r²SCAN+rVV10 predicts that a free-standing Hf0.5Zr0.5O2 slab (parent phase: monoclinic P21/c, orientation: (011), cation layers: 4) (alternating Hf and Zr planes, bare surfaces) (remark: not checked against measurements) has a mean bond length in cation layer 1 (counted from the surface, mean of both faces) of 2.068 Å and a mean bond length in cation layer 2 (counted from the surface, mean of both faces) of 2.123 Å.